Simulation summary

DFT-PBEsol run on trigonal C1 N1 Nb2 (space group P-3m1, no. 164), P-3m1 chemical order, 25% hetero-pairs finished: mean density of states in a window of roughly ±0.4 eV centred on EF = 0.399 states/eV per atom, E_rel (reference: P-3m1 ordering, 8% unlike pairs) = -24.07 meV per atom
DFT-r2SCAN run on L10 NiFe (space group P4/mmm) finished: incompressibility = 197 GPa
DFT-PBE run on BaSrMn2O6 (space group P-6m2), no spin finished: E − EFM (FM-initialized reference) = 635.6 meV per Mn atom
BLYP run on orthorhombic Cl1 Ge1 H1 O1 (space group Pmm2, no. 25) finished: ΔEf = -0.86 eV per atom
DFT-r2SCAN run on monoclinic Mo1 N4 W1 Zr2 (space group Cm, no. 8) finished: smallest first-neighbour distance of zirconium = 2.240 Å, longest Zr–X distance (X = first-shell neighbor) = 2.324 Å
DFT-PBEsol run on rhombohedral C5 Nb1 Ta2 Ti2 (space group R3m, no. 160), under 3 GPa finished: volume per atom = 10.5 Å³/atom
DFT-PBEsol run on hexagonal Ag1 Au1 O4 Sc2 (space group P-6m2, no. 187) finished: ΔEf = -2.29 eV per atom
PBE+U run on tetragonal Co9 Eu1 Si4 (space group I4/mcm, no. 140) finished: unit-cell parameter a = 7.741 Å, c = 11.51 Å
DFT-PBE run on CsCl-type CuZr finished: average Fermi velocity = 3.052 10⁵ m/s, electron spin polarization in an energy window around EF = -8.94 %, largest atomic spin magnetic moment = 0.184 μB
DFT-PBEsol run on cubic zinc selenate (space group F-43m, no. 216) finished: calculated E_gap = 0.00 eV
DFT (LDA) run on trigonal In1 N3 Sc2 (space group P-3m1, no. 164) finished: G_Hill = 130.8 GPa, Hill-averaged Young's modulus = 326.4 GPa, elastic stiffness coefficient c11 = 424.1 GPa, elastic stiffness coefficient c12 = 121.1 GPa, elastic stiffness coefficient c13 = 111.3 GPa
PET-OMat-S (machine-learned potential) run on orthorhombic Ni3 Ru3 Ta2 (space group Pmmm, no. 47) finished: volume per atom = 13.6 Å³/atom